Calculated properties

NiAuSb4 [P21/c] by r²SCAN => spin polarization of the current (negative for minority spin) 0.00 %, smallest principal value of the plasma frequency tensor 4.05 eV, highest Drude plasma frequency along any direction 4.27 eV, resistivity–mean free path product 16.9 10⁻¹⁶ Ω m², minimum ρλ over the transport axes 15.8 10⁻¹⁶ Ω m², worst-axis ρλ product 17.8 10⁻¹⁶ Ω m²
CrO$_{5}$Ti$_{2}$ [P$\bar{1}$, triclinic] by r²SCAN+U, with HSE06's ε∞ => max. Gamma-point phonon frequency (incl. LO/TO splitting) 847 cm⁻¹, maximum refractive index n over all polarization directions 2.40
2H-S$_{2}$Sn [P$\bar{3}$m1, trigonal] by HSE06 => calculated energy gap 2.32 eV; vs experimental value: band gap 2.1 eV (berndtite)
C$_{5}$NbZr$_{4}$ [R$\bar{3}$m, rhombohedral] by r²SCAN, from the Fermi surface => average plasma frequency 3.91 eV
barium praseodymium aluminum selenide Ba$_{2}$PrAlSe$_{5}$ [Cmc2$_{1}$] by HSE06 (remark: 4f levels left out) => calculated energy gap 2.33 eV
AsS$_{10}$Ta$_{2}$ [P2$_{1}$2$_{1}$2, orthorhombic] by r²SCAN+D4 => shear modulus of elasticity 10 GPa, elastic modulus 25 GPa
murdochite-type MnNi$_{6}$O$_{8}$, start: r²SCAN by G0W0@r²SCAN => r2SCAN+G0W0 band gap 2.83 eV, minimum spin-conserving direct band gap (r2SCAN+G0W0) 2.90 eV, exchange splitting of the conduction band minimum from G0W0 on top of r2SCAN 0.43 eV, valence band edge spin splitting (G0W0 on r2SCAN) 0.04 eV
O$_{20}$SnTi$_{9}$ [C2/m, monoclinic] by r²SCAN with the gap of HSE06, with independent particles => max. principal optical refractive index extrapolated to zero photon energy 2.49, E$_{0}$ (Wemple-DiDomenico model) 6.8 eV
Pd3SnH [Pm-3m], element: Pd by r²SCAN, harmonic => frequency of the lowest-lying optic mode at the Brillouin-zone centre (r²SCAN, imaginary taken as negative) 102 cm⁻¹, maximum Γ-point phonon frequency ω$_{max}$ (r²SCAN, no non-analytic term correction) 377 cm⁻¹, r2SCAN frequency of the softest cell-doubling mode (imaginary shown as negative) 25 cm⁻¹, phonon ω$_{min}$ (r2SCAN, negative if imaginary, else 0) 0 cm⁻¹, upper limit of the r2SCAN phonon spectrum 503 cm⁻¹, mode-averaged phonon frequency ω$_{avg}$ from the r2SCAN meta-GGA 176 cm⁻¹
AlCuHg$_{2}$Te$_{4}$ [Pmn2$_{1}$, orthorhombic] by r²SCAN => r2SCAN phonon thermal conductivity in the a direction at 300 K from Boltzmann transport theory 1.40 W/(m·K), phonon thermal conductivity along b at 300 K from r²SCAN Boltzmann transport calculations 0.90 W/(m·K), lattice thermal conductivity κ$_{L}$ in the c direction at 300 K from the phonon BTE with the r2SCAN functional 1.07 W/(m·K), mean free path above which phonons carry half of the heat at 300 K (Boltzmann transport, r²SCAN) 64.8 nm, direction-averaged phonon thermal conductivity of the isotopically pure crystal at 300 K from the Boltzmann transport equation with r2SCAN 1.13 W/(m·K), four-phonon contribution to the total scattering rate of heat-carrying phonons at 300 K (BTE, r2SCAN) 27.0 %
Cu$_{2}$Se$_{3}$Si [Cc, monoclinic] by r²SCAN+D4 => ε(0) 12.0
Gd$_{3}$O$_{7}$Sb [Cmcm, orthorhombic], temperature: 300, mass of: Gd, mass: 88.9 by Boltzmann equation in r²SCAN, with Gd's mass set to 88.9 => average frequency-normalised phonon broadening at 300 K from Boltzmann transport in r2SCAN with a modified mass for one element 7.70 %, relative coherence contribution to the lattice thermal conductivity at 300 K (BTE, r2SCAN, one element's mass changed) 24.00 %, four-phonon contribution to the total scattering rate of heat-carrying phonons at 300 K with one element's mass modified (BTE, r2SCAN) 21.0 %, Λ$_{50}$ at 300 K (phonon BTE, r2SCAN, mass of one element changed) 16.8 nm